## Al4PdSi in I4_1/amd
DFT (r2SCAN) results
size of the Al NMR quadrupolar coupling C_Q: 8.52 MHz
highest Al NQR frequency: 2.39 MHz
EFG V_zz (Si): 0.29 ×10²¹ V/m²
asymmetry parameter of the electric field gradient at Si: 0.00

## Al3RhSn2Y3 in P-62m
DFT (r2SCAN) results
size of the Al NMR quadrupolar coupling C_Q: 9.81 MHz
highest Al NQR frequency: 2.94 MHz
EFG V_zz (Sn): -14.9 ×10²¹ V/m²
asymmetry parameter of the electric field gradient at Sn: 0.00

## Ca2N3Nb in Cmc2_1
DFT (r2SCAN) results
size of the Nb NMR quadrupolar coupling C_Q: 92.6 MHz
highest Nb NQR frequency: 15.4 MHz

## GaMgN in P4/nmm
DFT (r2SCAN) results
size of the Ga NMR quadrupolar coupling C_Q: 64.3 MHz
highest Ga NQR frequency: 32.1 MHz
EFG V_zz (N): 3.90 ×10²¹ V/m²
asymmetry parameter of the electric field gradient at N: 0.00
size of the N NMR quadrupolar coupling C_Q: 1.93 MHz
highest N NQR frequency: 1.45 MHz

## BaPdPtSn in R3m
DFT (r2SCAN) results
size of the Pd NMR quadrupolar coupling C_Q: 149 MHz
highest Pd NQR frequency: 44.7 MHz
EFG V_zz (Sn): 16.1 ×10²¹ V/m²
asymmetry parameter of the electric field gradient at Sn: 0.00

## ZrTaSn in I4/mmm
DFT (r2SCAN) results
size of the Ta NMR quadrupolar coupling C_Q: 1011 MHz
highest Ta NQR frequency: 217 MHz
EFG V_zz (Sn): -3.07 ×10²¹ V/m²
asymmetry parameter of the electric field gradient at Sn: 0.00

## C20H13IO2S in P-1
r2SCAN+rVV10 results
size of the I NMR quadrupolar coupling C_Q: 1823 MHz
highest I NQR frequency: 547 MHz

## CaLaPt8Ga2 in P6/mmm
DFT (r2SCAN) results
size of the La NMR quadrupolar coupling C_Q: 60.9 MHz
highest La NQR frequency: 13.1 MHz
EFG V_zz (Ga): -10.5 ×10²¹ V/m²
asymmetry parameter of the electric field gradient at Ga: 0.00
size of the Ga NMR quadrupolar coupling C_Q: 43.3 MHz
highest Ga NQR frequency: 21.6 MHz